Calculated properties

With transition-state theory on optB88-vdW//r2SCAN+rVV10, we obtain for MoO2Cl2 adsorbed on a full inhibitor layer of butylphosphonic acid (bound by BuPO3H2 + OH* → PC4H10O3* + H2O; 3.4 per nm²), less one molecule per cell, on amorphous SiO<sub>2</sub> with 4.1×10¹⁴ OH/cm² (surface cell area 1.45 nm², p = 10 Pa) (remark: not checked against measurements; one patch of a glass that a learned potential made; the slab has a lower form; with estimated vibrations) a log10 of the equilibrium fractional coverage by the intact molecule, ignoring reactions (400 °C) of -4.3.
With transition-state theory on optB88-vdW//r2SCAN+rVV10, we obtain for methoxo(methyl)bis(methylcyclopentadienyl)hafnium adsorbed on a full inhibitor layer of (dimethylamino)trimethylsilane (bound by SiMe3(NMe2) + H* → SiC3H9* + C2H7N; 2.5 per nm²), less one molecule per cell, on amorphous HfO<sub>2</sub> with 6.7×10¹⁴ OH/cm² (surface cell area 1.19 nm², p = 10 Pa) (remark: not checked against measurements; one patch of a glass that a learned potential made; with estimated vibrations) a log10 of the equilibrium fractional coverage by the intact molecule, ignoring reactions (250 °C) of -2.1.
Calculations on MoCl5 adsorbed on a full inhibitor layer of pivalic acid (bound by tBuCOOH + OH* → C5H9O2* + H2O; 3.6 per nm²), less one molecule per cell, on amorphous Al<sub>2</sub>O<sub>3</sub> with 7.2×10¹⁴ OH/cm² (surface cell area 1.11 nm², p = 10 Pa) with transition-state theory on optB88-vdW//r2SCAN+rVV10 (remark: not checked against measurements; one patch of a glass that a learned potential made; the slab has a lower form; with estimated vibrations) yield a log10 of the equilibrium fractional coverage by the intact molecule, ignoring reactions (400 °C) of -5.9.
Calculations on tetrakis(tert-butoxo)hafnium adsorbed on a full inhibitor layer of (dimethylamino)trimethylsilane (bound by SiMe3(NMe2) → SiC5H14N* + ½ H2; 2.0 per nm²), less one molecule per cell, on clean W(110) surface (surface cell area 1.48 nm², p = 10 Pa) with transition-state theory on r2SCAN+rVV10 (remark: not checked against measurements; with estimated vibrations) yield a log10 of the equilibrium fractional coverage by the intact molecule, ignoring reactions (250 °C) of -5.1.
With transition-state theory on rev-vdW-DF2//r2SCAN+rVV10, we obtain for RuO4 adsorbed on a full inhibitor layer of 1,2,4-triazole (bound by triazole + NH2* → C2H2N3* + NH3; 3.4 per nm²) on amorphous Si3N4 with 4.3 NH2 and 4.3 NH per nm² (1.16 nm² cell, gas at 10 Pa) (remark: not checked against measurements; one patch of a glass that a learned potential made; the slab has a lower form; with estimated vibrations) a log10 of the equilibrium fractional coverage by the intact molecule, ignoring reactions (250 °C) of -7.6.
With transition-state theory on rev-vdW-DF2//r2SCAN+rVV10, we obtain for isopropoxodimethylaluminium adsorbed on a full inhibitor layer of (dimethylamino)trimethylsilane (bound by SiMe3(NMe2) → SiC5H14N* + ½ H2; 1.9 per nm²) on bare Ru(0001) (1.57 nm² cell, gas at 10 Pa) (remark: not checked against measurements; the inhibitors move aside, over an unknown barrier; with estimated vibrations) a log10 of the equilibrium fractional coverage by the intact molecule, ignoring reactions (250 °C) of -7.3.
With transition-state theory on r2SCAN+rVV10, we obtain for butanethiol adsorbed on TiN(111) slab with F adatoms filling all the positions that would continue the N sublattice (surface cell area 0.93 nm², p = 10 Pa) (remark: not checked against measurements) a log10 of the equilibrium fractional coverage by the intact molecule, ignoring reactions (250 °C) of -9.0.
Calculations on MoCl5 adsorbed on a full inhibitor layer of C6H6 (bound by C6H6 → C6H5* + ½ H2; 2.6 per nm²) on clean Mo(110) surface (surface cell area 1.54 nm², p = 10 Pa) with transition-state theory on rev-vdW-DF2//r2SCAN+rVV10 (remark: not checked against measurements; the adsorbed precursor is ionized, so this holds only at about one per cell; with estimated vibrations) yield a log10 of the equilibrium fractional coverage by the intact molecule, ignoring reactions (400 °C) of -3.0.